Crystal  Space group  Case  Method  Remark  Surface energy [J/m2]
Hg1 S3 Te2 Zn4(11-20) slab  R3m  6.1 Å thin film  PBEsol+D3(BJ)  -  0.6
Al3 Zr2(110) slab  P4/m  9.4 Å thin film  hybrid DFT (HSE06)  doubtful: it includes the strain energy of another functional's geometry  2.3
Co2 Ni1 Ru1(11-20) slab  P-6m2  6.4 Å thin film  SevenNet-l3i5 (machine-learned potential)  -  2.5
Ga2 Mo1 Ti2(101) slab  P4/mbm  12.1 Å thin film  HSE12s  doubtful: it includes the strain energy of another functional's geometry  2.2